- Bi$_{2}$O$_{2}$BrCl (Imma), two-dimensional structure, 1-layer: MACE-MPA-0+D3(BJ) (machine-learned potential) cleaving energy 0.4 J/m2
- PbSb2Te4 (R-3m), sheet, 1 layer: r²SCAN+rVV10 cleaving energy 0.3 J/m2
- NiPtO$_{4}$ (C2/m), two-dimensional structure, 1-layer: PBE+D3(BJ) cleaving energy 0.4 J/m2
- WTe2 (Pmn21), sheet, 1 layer: r²SCAN+rVV10 cleaving energy 0.3 J/m2
- Sb2SeTe2 (R3m), sheet, 2 layers: PET-MAD-S 1.6+D3(BJ) (machine-learned potential) cleaving energy 0.4 J/m2
- MoWSe$_{4}$ (Pmma), two-dimensional structure, 3-layer-thick film: PET-OMAD-S+D3(BJ) (machine-learned potential) cleaving energy 0.9 J/m2
- Ga$_{3}$In$_{3}$Se$_{5}$Te (Cm), two-dimensional structure, 2-layer-thick film: r²SCAN+D3(BJ) cleaving energy 0.3 J/m2
- BiSbTe$_{3}$ (C2/m), two-dimensional structure, 2-layer-thick film: PET-OMAD-S+D3(BJ) (machine-learned potential) cleaving energy 0.8 J/m2
- Ga$_{5}$InTe$_{6}$ (Cm), two-dimensional structure, 1-layer: DFT (LDA) cleaving energy 0.2 J/m2
- In$_{2}$SeS (P3m1), two-dimensional structure, 3-layer-thick film: PET-MAD-S 1.6+D3(BJ) (machine-learned potential) cleaving energy 0.3 J/m2
- CdCl2-type CdBr$_{2}$, two-dimensional structure, 2-layer-thick film: CHGNet 0.3.0+D3(BJ) (machine-learned potential) cleaving energy 0.2 J/m2
- W$_{2}$S$_{3}$Se (Cm), two-dimensional structure, 1-layer: PET-MAD-S 1.6+D3(BJ) (machine-learned potential) cleaving energy 0.5 J/m2